Calculated properties

| compound | space group | theory | result |
|---|---|---|---|
| WRhPt4 | Pmmm, no. 47 | r2SCAN | average imaginary part of the interband relative permittivity (800–2500 nm) 65 |
| Nb3Be2 | P4/mbm, no. 127 | r2SCAN | volume 14 Å^3/atom |